crystal, space group, system, theory, remark, result
reaction Ti(N(CH3)2)2Cl2* → Ti(N(CH3)2)Cl2* + N(CH3)2* on Si-terminated C54-TiSi2(111) precovered with 17.6 Ti per nm², -, simulation cell of 1.36 nm² in the surface plane, harmonic transition-state theory on optB88-vdW//rev-vdW-DF2, "the same calculation in rev-vdW-DF2 missed its lab check on clean surfaces' barriers; the program warned about an electronic state; an adsorbed state may be short-lived; it may split as it lands; may be too fast, as any rise to the separated fragments isn't counted", log10 of the forward rate coefficient in s⁻¹ at 200 °C 10.6; log10 of the forward rate coefficient in s⁻¹ at 300 °C 11.1; log10 of the forward rate coefficient in s⁻¹ at 400 °C 11.4
NbAs (niobium arsenide), "I4₁md, tetragonal", "substrate-free layer, 0.68 nm thick, parallel to the (112) plane, 6 atomic layers thick, inequivalent surfaces, Nb-terminated top covered by an ordered oxygen overlayer at 3.2 atoms nm⁻²", PBEsol on rescaled r²SCAN geometries, not checked against measurements, "adsorption energy per O atom relative to ½ O₂ (negative = bound, no ZPE) -4.41 eV"